- BAlPSb [Pmm2]: PET-OMat-S (machine-learned potential) energy relative to the P-4m2 order 22.85 meV/atom
- Ga4NPAs2 [Pmm2]: DFT-r2SCAN energy relative to the P-4m2 order -5.761 meV/atom